Computed values

Compound & Space group & Case & Functional & Remark & Result \\
\hline
am-InGaZnO$_{4}$ with a surface OH concentration of 6.9 per nm² & - & C atom (bonded to 3 H and N; one of 8 alike) of intact adsorbed Zr(NMe2)4, coverage 0.86 per nm² & PBEsol ΔSCF on r²SCAN+rVV10 geometries & not checked against measurements; one small patch, and a learned potential made the glass; the surface is metastable, as it has a lower form; at best metastable, as a reacted form is lower & carbon 1s core-level binding-energy shift relative to gas-phase TDMAZ C bonded to 3 H and N, averaged over 8 atoms -0.37 eV \\
hexagonal GeO$_{2}$ & - & substitutional cerium on the germanium site & r2SCAN meta-GGA & - & r$_{min}$(Ce–O), charge state q = +2 1.99 angstrom; Ce off-site displacement, q = +2 1.42 angstrom; r$_{min}$(Ce–O), charge state q = +1 2.01 angstrom; Ce off-site displacement, q = +1 1.07 angstrom; r$_{min}$(Ce–O), charge state q = 0 2.10 angstrom; Ce off-site displacement, q = 0 0.32 angstrom \\
GaN (10-10) face with all top gallium sites singly occupied by NH$_{2}$ and all top nitrogen sites singly occupied by hydrogen & - & Cl atom (bonded to Hf; accepting an H bond from N; one of 2 alike) of intact adsorbed HfCl4, coverage 1.01 per nm² & r²SCAN on r²SCAN+rVV10 geometries & - & initial-state Bader charge of Cl (no core hole) -0.68 e; Bader charge on core-ionised Cl, counting the hole's positive charge 0.04 e; Bader electron gain ΔN of the adsorbate in response to core ionization (overestimates the transferred charge) 0.13; spread of initial-state Cl 2p3/2 binding-energy shifts over like sites (maximum minus minimum) 0.12 eV \\
CoSi$_{2}$ & Fm-3m & He bound to the Si vacancy, He next to 7 Si and 6 Co & r2SCAN meta-GGA & rough, from a coarse k-mesh & Ω$_{rel}$ -0.6 Å3 \\
gaseous ZnMe(dmae) & - & name: (2-dimethylaminoethoxo)(methyl)zinc & G0W0@ωB97X-D3(BJ)//ωB97X-D3(BJ) & not checked against measurements & ionisation energy of occupied level 2, counted from the highest, degenerate levels grouped 9.3 eV; ionisation energy of occupied level 3, counted from the highest, degenerate levels grouped 9.4 eV; ionisation energy of occupied level 4, counted from the highest, degenerate levels grouped 10.8 eV; ionisation energy of occupied level 5, counted from the highest, degenerate levels grouped 13.0 eV; ionisation energy of occupied level 6, counted from the highest, degenerate levels grouped 13.1 eV; ionisation energy of occupied level 7, counted from the highest, degenerate levels grouped 13.5 eV \\
Ni(100) with adsorbed OH and no other surface species or termination layer & - & coverage 1.04 per nm², intact & RPBE & - & shortest O-Ni bond length between adsorbate and surface 2.15 angstrom \\
amorphous Ga-Zn oxide (Ga:Zn = 2:1) & - & Ga atom (bonded to 4 O at 1.81 to 1.88 Å) (the higher in coupling of 2 such), defect-free, quenched sample 5 & LAK on r²SCAN geometries & such values missed their lab check; a learned potential made the glass; the sign means little, as η is near 1 & ⁷¹Ga quadrupolar coupling constant C_Q 14.4 MHz \\
thermal ALD of Ir on Ir(111) from Ir(CH2CHCH2)(CO)3, then O2, then NH3 & - & doses: 10 Pa for 2 s then 100 Pa for 10 s then 100 Pa for 10 s, with 5 s purges & a mean-field microkinetic model on RPBE//rev-vdW-DF2 (worse than guessing on published processes) & this model missed its lab check; the model has no sink for the precursor's carbon, so any that stays limits growth; etching, with solid C favoured; that may be false, as this functional puts deposition too far uphill; not yet steady; etching may be this functional's error & net growth per cycle (GPC) of Ir at 200 °C -300 atoms/nm² \\
C$_{2}$H$_{4}$* dissociation to 2 CH$_{2}$* on the Al termination of NiAl(100) & - & - & harmonic transition-state theory on RPBE//rev-vdW-DF2 & - & base-10 logarithm of the forward reaction rate constant in s⁻¹ at 200 °C -4.2; base-10 logarithm of the forward reaction rate constant in s⁻¹ at 300 °C -1.1; base-10 logarithm of the forward reaction rate constant in s⁻¹ at 400 °C 1.0; log10 k$_{b}$ (s⁻¹ per site, unit coverages) at 300 °C -4.7; log₁₀ of the surface reaction probability per collision from the gas phase at 300 °C -6.9 \\
monoclinic ZrO$_{2}$ & - & substitutional strontium on the zirconium site next to substitutional carbon on the oxygen site, charge -1, spin 1/2, on the O site with 3 Zr at a mean 2.09 Å, about C1 symmetry, nucleus: O with 1 C at 1.44 Å and 3 Zr at 2.22 to 2.25 Å, 1.44 Å from the atom with the most spin & PBEsol on HSE06 geometries & - & isotropic ¹⁷O hyperfine constant A$_{iso}$ -4.26 MHz; ¹⁷O anisotropic HFCC A$_{aniso}$ (A∥ = A$_{iso}$ + 2A_aniso) -12.3 MHz; oxygen-17 quadrupole coupling constant (QCC) -6.38 MHz; local spin population from Voronoi analysis 0.079 electrons \\
zincblende GaAs & F-43m & substitutional tantalum on the gallium site, net spin 1 μB at charge +1 and 2 μB at charge 0 & HSE06 hybrid DFT & such values missed their lab check & emission FWHM at 0 K for electron capture in charge state +1 0.11 eV; emission linewidth at 0 K for hole capture by the 0 charge state 0.11 eV \\
amorphous ternary oxide containing indium and gallium in a mole ratio of 1 to 1 & - & O atom (bonded to 3 In and 1 Ga; 3.33 Å from the defect) at an O vacancy holding two H (charge +2; as one H on metal and a hydroxyl; the missing O was bonded to 3 In and 1 Ga; nearest metals In at 2.0 Å, In at 2.2 Å, Ga at 2.4 Å, In at 2.8 Å and In at 3.8 Å) & r2SCAN meta-GGA & such values missed their lab check; a learned potential made the glass & C_Q(¹⁷O) -2.36 MHz; quadrupolar asymmetry parameter η$_{Q}$ 0.81 \\
GaF3(01-12) with one added GaF3 unit & - & reaction Ga(C2H5)2* + F* + C2H6(g) → Ga(C2H5)3* + HF(g) at the added Ga atom (originally bonded to 6 F), 2.01 nm² cell & HSE06-D3(BJ)//r²SCAN+rVV10 & not checked against measurements; a state may be metastable & reaction energy of the ligand's uptake 1.75 eV \\
wz-CdSe (P6_3mc) with I substituting on 6.25% of the Se sites, 1.1×10²¹ cm⁻³ & - & periodic array of neutral dopants, at the undoped r2SCAN+rVV10 lattice & r2SCAN meta-GGA & not checked against measurements & shift of the Fermi level relative to the conduction band edge due to spin-orbit coupling (rigid-band undoped host, same electron count) 0.001 eV \\
dissociation of adsorbed MoF$_{5}$ into adsorbed MoF$_{4}$ and F on F-precovered Mo(110) (10.7 F atoms per nm²) & - & 1.12 nm² cell & optB88-vdW//rev-vdW-DF2 & the same calculation in rev-vdW-DF2 missed its lab check on clean surfaces' barriers; the layer has a lower arrangement that the search missed; the layer rearranges into a higher form than its reference, and a lower one may exist & E$_{TS}$ relative to the gas-phase reactant -2.42 eV; ΔE$_{a}$,app (covered − clean), with gas-phase reference states 1.58 eV \\
wurtzite AlN with 8.33% Zn and 8.33% Zr on the cation sublattice & - & (0001) film at -2% biaxial strain, one quasi-random Al40Zn4Zr4N48 cell, lowest unconstrained path found for polarization reversal in 48 formula units & HSE06 on r²SCAN+rVV10 geometries & not checked against measurements & transition-state energy for polarization switching, relative to the initial polar state 88.5 meV per formula unit \\